DFT results

Fe4Pt5(110) (I4/mmm), slab thickness = 11.4 Å by r²SCAN -> surface energy 2.31 J/m2
NpPd2Ge2 (I4/mmm), (100) surface, 4.1 Å film by LDA -> surface energy 1.54 J/m2
Pd3Ag (P63/mmc), (0001) surface, 4.6 Å film by r²SCAN -> surface energy 1.33 J/m2
LuAu3 (Pmmn), (100) surface, 7.4 Å film by HISS+SOC (remark: doubtful: it includes the strain energy of another functional's geometry) -> surface energy 1.13 J/m2
Zn2Al7 (P-31m), (10-10) surface, 16.9 Å film by GGA-PBEsol -> surface energy 1.04 J/m2
W4Mo3 (C2/m), (001) surface, 10.4 Å film by r²SCAN -> surface energy 4.03 J/m2
FeCo2Ni2(10-11) (R-3m), slab thickness = 6.4 Å by SevenNet-l3i5 (machine-learned potential) -> surface energy 2.37 J/m2
Pd7Cu4In(001) (P-1), slab thickness = 13.2 Å by GGA-PBEsol -> surface energy 1.65 J/m2
HfZrRuRh (F-43m), (110) surface, 9.1 Å film by optB88-vdW (remark: doubtful: it includes the strain energy of another functional's geometry) -> surface energy 1.90 J/m2
Sr2ZnGeN(010) (P21/m), slab thickness = 5.6 Å by r²SCAN+D3(BJ)-ATM -> surface energy 1.04 J/m2
alpha-lithium magnesium nitride(110) (F-43m), slab thickness = 5.3 Å by HSE -> surface energy 1.52 J/m2
Pd2AgSb(110) (Fm-3m), slab thickness = 4.6 Å by HSE (remark: doubtful: it includes the strain energy of another functional's geometry) -> surface energy 0.72 J/m2
Ti3Ga2N (P4132), (001) surface, 5.1 Å film by PET-MAD-S 1.6 (machine-learned potential) -> surface energy 2.13 J/m2
NiCu4Al2 (Cm), (010) surface, 8.9 Å film by r²SCAN -> surface energy 1.80 J/m2
TiAl2(010) (Pmmn), slab thickness = 7.5 Å by r²SCAN -> surface energy 1.63 J/m2
CuGaSTe(010) (Cc), slab thickness = 4.0 Å by MACE-MPA-0 (machine-learned potential) -> surface energy 0.24 J/m2